Computed values

| formula | system | theory | remark | change in polarization across the wall (with oxygen staying in its cation tetrahedron) [μC/cm²] | expansion across the wall [pm] |
|---|---|---|---|---|---|
| 180° domain wall on the (110) plane of Pca2_1 Zr0.75Hf0.25O2 | with the tetragonal pattern kept and the polar layers shifted by half a cell, cations ordered with one Hf in each 12-atom cell | r²SCAN+rVV10 | not checked against measurements | 107.8 | 7 |